Computed values

r2SCAN gives RhCo(11-20) surface [P-3m1, No. 164] (7.8 Å thick film) a net moment of 1.3 μB per atom.

rVV10 gives an ultrathin sheet of Ti2VSn2S10 [C2/m, No. 12] (1-layer-thick film) a net moment of 0.1 μB per atom.

PBEsol predicts that W4Mn(100) surface [I4/m, No. 87] (3.4 Å thick film) has a net moment of 0.5 μB per atom.

TASK predicts that Cs2PuO2Br4 [C2/m, No. 12] has a net moment of 0.2 μB per atom.

r2SCAN+D3(BJ)-ATM predicts that HfVO4(010) surface [P2/c, No. 13] (15.3 Å thick film) has a net moment of 0.2 μB per atom.

r2SCAN gives FeRuCo4Ga8 [P4/mmm, No. 123] (remark: doubtful) a net moment of 0.1 μB per atom.

HSE06 predicts that NpPd2Ge2 [I4/mmm, No. 139] has a net moment of 0.8 μB per atom.

r2SCAN+rVV10 gives FeIr2(100) surface [C2/m, No. 12] (9.3 Å thick film) (remark: not the ground state) a net moment of 1.2 μB per atom.